With hybrid DFT (HSE06), we obtain for neutral antisite Sn on the Ca sublattice in trigonal Ca6Sn2O [No. 164] (27-atom supercell) a calculated widest gap near the Fermi level of 0.271 eV and a calculated gap between filled and empty levels of 0.271 eV.
With DD-r²SCANH, we obtain for monoclinic Hg3ZrSe2Br6 [No. 14] a calculated widest gap near the Fermi level of 3.667 eV and a calculated gap between filled and empty levels of 3.667 eV.